Formula; Symmetry; System; Method; Remark; Surface energy per unit area [J/m2]
(010) Mg₂ZrO₄ surface; C2/m; film 5.0 angstroms in thickness; DFT-HSE06; -; 1.69
(11-20) RuTlF₆ surface; R-3m; film 3.8 angstroms in thickness; SevenNet-0 (machine-learned potential); -; 0.09
(100) AgInGeO₄ surface; I-4; film 5.4 angstroms in thickness; SOGGA; doubtful: it includes the strain energy of another functional's geometry; 0.71
(110) Ca₃Mg₂Ga₄ surface; C2/m; film 12.4 angstroms in thickness; BEEF-vdW; doubtful: it includes the strain energy of another functional's geometry; 0.81